Calculated properties

Q: What does SevenNet-0 (machine-learned potential) give for Y4AlN5 (I4/mmm) (on the lattice of Sc4AlN5)?
A: The lowest optical-branch frequency at the BZ center (negative for an imaginary mode) is -271.9 1/cm.

Q: What does GGA-PBE give for GeSc$_2$Se$_2$Te$_2$ (I-4m2) (remark: doubtful)?
A: The directional harmonic mean hole mass ⟨1/m$_h$*⟩⁻¹ is 0.285 mₑ.